The (001) surface of alpha-iron (film thickness 12.7 Å) was studied in PBEsol, where its DOS within ~0.2 eV of E<sub>F</sub> equals 1.183 states/eV per atom, its spin polarization near the Fermi level equals -6.39 % and its maximum local spin moment equals 2.951 Bohr magnetons.